Within GGA-PBEsol, PtNi5Ge2Si4 (space group Pm) (+1.5% biaxial strain in the (010) plane) (remark: doubtful) is found to have an energy difference ΔE with respect to the unstrained lattice of 3.169 meV/atom.
β-SiC (+2.25% biaxial strain in the (110) plane, other dimensions held) was studied in GFN1-xTB (tight binding), where its energy difference ΔE with respect to the unstrained lattice equals 17.41 meV/atom and its average in-plane stress (tensile positive) equals 10.49 GPa.
Rb4Si2GeCS2 (space group Cm) (+1.6% uniaxial strain along [100]) was studied in GGA-PBE, where its energy difference ΔE with respect to the unstrained lattice equals 0.571 meV/atom and its σ_uniaxial (tensile > 0) equals 0.414 GPa.
In5Al3N8 (space group P3m1) (-1.6% biaxial strain in the (0001) plane) was studied in GGA-PBE, where its energy difference ΔE with respect to the unstrained lattice equals 6.760 meV/atom and its average in-plane stress (tensile positive) equals -4.688 GPa.
orthorhombic Sn2GeSiO8 (space group Imm2, #44) (-1.2% biaxial strain in the (001) plane) was studied in SevenNet-l3i5+D3(BJ) (machine-learned potential), where its energy difference ΔE with respect to the unstrained lattice equals 2.875 meV/atom and its average in-plane stress (tensile positive) equals -3.698 GPa.
orthorhombic W2MoSi6 (space group C222, #21) (-1% uniaxial strain along [001]) was studied in MACE-MPA-0 (machine-learned potential), where its energy difference ΔE with respect to the unstrained lattice equals 1.718 meV/atom and its σ_uniaxial (tensile > 0) equals -4.149 GPa.
cubic Ni4N (+0.5% biaxial strain in the (110) plane) was studied in MACE-MPA-0 (machine-learned potential), where its energy difference ΔE with respect to the unstrained lattice equals 0.472 meV/atom and its average in-plane stress (tensile positive) equals 1.511 GPa.
GeSi2 (space group C2/m) (+1.5% biaxial strain in the (001) plane) was studied in Tersoff (force field), where its energy difference ΔE with respect to the unstrained lattice equals 4.888 meV/atom and its average in-plane stress (tensile positive) equals 2.463 GPa.
InGa2Al3N6 (space group P3m1) (-0.8% biaxial strain in the (10-10) plane) was studied in r²SCAN, where its energy difference ΔE with respect to the unstrained lattice equals 1.810 meV/atom and its average in-plane stress (tensile positive) equals -3.178 GPa.
Within GGA-PBEsol, monoclinic Sb4Se2STe3 (space group Cm, #8) (+3% biaxial strain in the (010) plane) is found to have an energy difference ΔE with respect to the unstrained lattice of 7.500 meV/atom and an average in-plane stress (tensile positive) of 1.332 GPa.
Within SevenNet-l3i5 (machine-learned potential), orthorhombic Cr2HfZrN4 (space group Cmmm, #65) (-4.5% biaxial strain in the (001) plane, other dimensions held) is found to have an energy difference ΔE with respect to the unstrained lattice of 85.03 meV/atom and an average in-plane stress (tensile positive) of -31.06 GPa.
In3AlO6 (space group R3) (+1.8% shear strain between [1-100] and [0001]) was studied in MACE-MPA-0 (machine-learned potential), where its energy difference ΔE with respect to the unstrained lattice equals 0.862 meV/atom and its τ equals 1.286 GPa.